Computed values

Ta3Te [Pm-3n] | HSE06 | density of electronic states g(E) within roughly 0.2 eV on either side of the Fermi level 0.417 states/eV per atom
Pb2AsI [R-3m] | HSE06 | calculated Eg 0.0 eV
MnPtNi4 [Cmmm] | SevenNet-l3i5 (machine-learned potential) | V/N 12 Å³/atom
La6Sb2Bi3As [C2] | HSE06 | density of electronic states g(E) within roughly 0.4 eV on either side of the Fermi level 0.103 states/eV per atom | La3SbAs2–La3SbBi2 mixing energy (Immm endmembers as reference) 10.11 meV per atom
ZrRu4Zn2Ge [P4/mmm] | GGA-PBEsol | bulk modulus 214 GPa
Al3BP4 [R3m] | r²SCAN | lowest optical phonon frequency at Γ (imaginary shown as negative) 89.40 cm-1
Na2Ga2O2SSe [Pm], -1% biaxial strain in the (001) plane | r²SCAN | lattice constant a 5.591 Å | lattice constant b 3.697 Å | unit-cell parameter c 7.315 Å | crystal density 3.607 g/cm^3 | average nearest-neighbor distance ⟨dNN⟩ 2.092 Å | shortest Na–neighbor distance in the first coordination shell 2.336 Å
ZrNi6Al [P4/mmm], -1.5% biaxial strain in the (110) plane | r2SCAN-L | density of electronic states g(E) within roughly 0.2 eV on either side of the Fermi level 0.702 states/eV per atom
Sr2Mg3O5 [Immm] | r2SCAN+D3(BJ)-ATM | mean high-frequency relative permittivity 3.432 | zero-frequency electronic refractive index (directional average) 1.853
NaYOsH6 [F-43m], at 8 GPa | GGA-PBEsol | lattice constant a 6.754 Å | crystal density 6.645 g/cm^3 | average nearest-neighbor distance ⟨dNN⟩ 1.856 Å
AlB4N5 [I-4m2], -2.25% biaxial strain in the (001) plane | GGA-PBEsol | V/N 6 Å³/atom
ordered MgSe0.625S0.375 [I4/mmm] | GGA-PBEsol | crystal density 3.715 g/cm^3 | average nearest-neighbor distance ⟨dNN⟩ 2.661 Å | lattice constant a 7.569 Å | unit-cell parameter c 10.70 Å | average bond length from S to its 6 closest atoms 2.664 Å | average bond length from Se to its 6 closest atoms 2.683 Å
Ta2MoW5 [P-4m2] | r²SCAN | density of electronic states g(E) within roughly 0.2 eV on either side of the Fermi level 0.373 states/eV per atom
SrH2PbO2BrCl [Cm], +2% uniaxial strain along [100] | MS0 | V/N 19 Å³/atom
ordered CaGa1.5Al0.5 [Cm] | r²SCAN | V/N 21 Å³/atom
Zr5TaIr2 [P-4m2], on the lattice of Ti5TaIr2 | GGA-PBEsol | basal-plane resistivity due to electron-phonon scattering at 300 K 29.36 micro-ohm cm | e-ph resistivity at 300 K (I ∥ c) 29.23 micro-ohm cm | electron-phonon coupling parameter 0.583 | electronic mean free path ℓ at 300 K 3.425 nm
ZnGeO3 [Amm2], +2% uniaxial strain along [010] | HSEsol | calculated Eg 3.2 eV
InBN2 [P-4m2] | GGA-PBEsol | bulk modulus 220 GPa
LaPdP [P63/mmc] | vdW-DF3-opt2 | V/N 21 Å³/atom
double perovskite Sr2AlTaO6 [Fm-3m], +2.4% uniaxial strain along [001], other dimensions held | GGA-PBEsol (remark: without LO-TO splitting) | highest phonon wavenumber at q = 0 (without LO–TO splitting) 835 cm-1
NbSbP2O10 [P4mm], +1.6% biaxial strain in the (001) plane | r²SCAN | εs 12
Sc2GaAlN4 [P4/mmm], at 1.5 GPa | HSE12 | calculated Eg 2.0 eV
SrYGa4 [I-4m2] | SevenNet-0 (machine-learned potential) | G_Hill 12.83 GPa | VRH-averaged elastic modulus E 35.56 GPa | C11 65.54 GPa | C12 39.49 GPa | C13 44.76 GPa | C33 85.66 GPa
TiAlO3 [R-3], +0.5% biaxial strain in the (0001) plane | r²SCAN | V/N 10 Å³/atom